Simulation summary

Crystal & Space group & Case & Functional & Remark & Result \\
\hline
Rb$_{2}$HgSe$_{2}$ & I4/mmm & on the lattice of K2HgSe2 & DFT (LDA) & - & calculated lowest direct band-gap energy E$_{dir}$ 1.486 eV \\
NbV$_{3}$Pd$_{8}$ & C2/m & - & DFT-HSE06 & - & volume 14.4 Å3/atom \\
HfZrTiSe$_{6}$ & Cm & - & OFR2 & doubtful: it includes the strain energy of another functional's geometry & formation enthalpy -1.37 eV atom⁻¹ \\
CsRbMg$_{3}$SiAs$_{4}$ & P2 & - & DFT-HSE06 & - & calculated energy gap 1.74 eV \\